Calculated properties

crystal & symmetry & case & experimental value & functional & remark & result \\
\hline
Fe$_{3}$(PO$_{4}$)(OH)$_{6}$·3H$_{2}$O & C2/m, No. 12 & - & - & r2SCAN+U+rVV10 & - & density 2.75 g/cm³; energy above competing phases 37 meV/atom \\
Cr$_{2}$GaGe & P2$_{1}$/m, No. 11 & - & - & r2SCAN meta-GGA & - & formation energy 0.07 eV per atom \\
Si$_{5}$Sn$_{29}$ & F$\bar{4}$3m, No. 216 & - & - & r2SCAN meta-GGA & - & formation energy 0.10 eV per atom \\
BeNi$_{3}$Si$_{4}$ & P$\bar{1}$, No. 2 & - & - & r2SCAN meta-GGA & - & net magnetic moment 0.00 μB per atom \\
MgMn2Zn & P3m1 & - & - & r2SCAN meta-GGA & - & shear modulus 45 GPa; Young's modulus 109 GPa \\
As$_{2}$FeNa$_{3}$ & Ibam, No. 72 & - & - & r2SCAN meta-GGA & - & formation energy -0.47 eV per atom \\
Ag$_{2}$BF$_{6}$ & Pm, No. 6 & - & - & r2SCANh & - & largest atomic moment 0.47 μB; magnetisation 0.00 T; lead of parallel spins over the best other order -1 meV per magnetic atom \\
BiF$_{7}$Ru & P2$_{1}$/c, No. 14 & - & - & r2SCAN+rVV10 & the magnetic order is undecided & largest atomic moment 1.14 μB; magnetisation 0.00 T; lead of parallel spins over the best other order 0.0 meV per magnetic atom \\
AgAu$_{2}$BiO & P2$_{1}$/c, No. 14 & - & - & r2SCAN+rVV10 & - & volume 18.3 Å³ per atom \\
LiAgSn2F10·2H2O & P1 & - & - & r2SCAN meta-GGA & - & shear modulus 11 GPa; Young's modulus 28 GPa \\
S$_{2}$SrZn & Pmn2$_{1}$, No. 31 & - & - & r2SCAN meta-GGA & - & formation energy -1.68 eV per atom \\
Ga$_{4}$O$_{12}$Ti$_{3}$ & P1, No. 1 & spin polarisation off & - & r2SCAN+U & - & formation energy -2.55 eV per atom \\
MnPdGa4 & I4/mmm & (110) surface & - & r2SCAN meta-GGA & - & work function 4.23 eV \\
GaLaTe$_{3}$ & P$\bar{1}$, No. 2 & - & GaLaTe3 (hexagonal): density = 6.41 g/cm³ (X-ray density) & r2SCAN+rVV10 & - & density 6.21 g/cm³; energy above competing phases 50 meV/atom; cohesive energy 4.06 eV/atom; states at Fermi level 0.07 per eV per atom \\
BaSe$_{4}$SnZn & I222, No. 23 & - & - & r2SCAN meta-GGA & - & net magnetic moment 0.00 μB per atom \\
BaO$_{6}$Re$_{2}$Sr(3 1 1) surface & Fm$\bar{3}$m, No. 225 & - & - & r2SCAN meta-GGA & may be polar & surface energy 1.41 J/m² \\
OsReTa$_{2}$ & Fm$\bar{3}$m, No. 225 & - & - & r2SCAN meta-GGA & - & volume 16.0 Å³ per atom \\
Ge$_{4}$Mn$_{6}$Sc$_{3}$Si$_{2}$Ti$_{3}$ & P$\bar{6}$2m, No. 189 & double counting: fixed, bands: r2scan, kelvin: 600 & - & r2SCAN+DMFT at 600 K with a fixed double counting & - & magnetic ions' share of the states at the poorer edge of the gap by DMFT, taken as 0 if there is no gap or a wide band sets it 0.00 % \\
Ti2Zn3Sn & P63/mmc & - & - & r2SCAN meta-GGA & - & volume 16.3 Å³ per atom \\
Be2CON2 & P63/mmc & - & - & r2SCAN+rVV10 & - & density 2.32 g/cm³; energy above competing phases 88 meV/atom; cohesive energy 6.00 eV/atom \\
Cu2RuO3 & P-1 & - & - & r2SCAN meta-GGA & - & largest atomic moment 0.51 μB; size of the spin polarisation at Fermi level 0.00 % \\
Al$_{2}$HgNb$_{2}$Si$_{2}$Zn$_{2}$ & Cmcm, No. 63 & - & - & r2SCAN meta-GGA & - & volume 16.4 Å³ per atom \\
scacchite (MnCl2) & R-3m & - & formation enthalpy = -483.8 kJ/mol (298 K) & r2SCAN+U+rVV10 & - & formation energy -1.64 eV per atom \\
Y2Mg4C3Se & P-1 & - & - & r2SCAN meta-GGA & - & density 3.43 g/cm³; energy above competing phases 65 meV/atom; cohesive energy 4.55 eV/atom; states at Fermi level 0.26 per eV per atom \\